Calculated properties

Li3NpTe6Y2 (C2/m, no. 12); r²SCAN+rVV10; net magnetization 0.13 T
FeHf3Rh2 (P4/mmm, no. 123); r²SCAN; net magnetization 0.13 T; spin polarization at EF 21 %
Ir2NiSi (I4/mcm, no. 140); r²SCAN; net magnetization 0.12 T; spin polarization at EF -16 %
AlFe2Pd6 (Fmmm, no. 69); r²SCAN; net magnetization 0.71 T; spin polarization at EF -45 %
AuI6Np (C2/m, no. 12); r²SCAN+rVV10; net magnetization 0.076 T; spin polarization at EF 15 %
Ni3Pt (P4/mmm, no. 123); r²SCAN; net magnetization 0.64 T; spin polarization at EF -74 % [lab value: Ni0.75Pt0.25 (alloy): saturation moment per atom = 0.44 μB]
BiEuNO5 (Cm, no. 8); r²SCAN; net magnetization 0.73 T; spin polarization at EF 100 %
Mg4Ni3Pd (R-3m, no. 166); r²SCAN; net magnetization 0.071 T; spin polarization at EF 29 %